DFT results

rev-vdW-DF2//r2SCAN+rVV10 gives an inhibitor layer of octylphosphonic acid (bound by OctPO3H2 → PC8H18O3* + ½ H2) on W (110), bare (supercell area of 1.48 nm²) (remark: r2SCAN+rVV10 missed its lab check on layers' densities and losses; its electronic state is in doubt) a reaction energy per added molecule from 4.7 to 5.4 per nm² of -2.01 eV and a reaction energy per added molecule from 5.4 to 6.1 per nm² of 0.06 eV. r2SCAN+rVV10 on rev-vdW-DF2 geometries gives an ordered monolayer of the carboxylic acid C12H25NO2 (R-COOH → RCOO* + ½ H2, R = 11-aminoundecyl) on bare Cu(111) (remark: not checked against measurements; a small difference, which magnifies errors) a ΔE_rxn per additional molecule for a coverage change from 3.64 to 4.55 nm⁻² (exothermic if negative) of -1.9 eV and a ΔE_rxn per additional molecule for a coverage change from 4.55 to 5.21 nm⁻² (exothermic if negative) of -1.6 eV.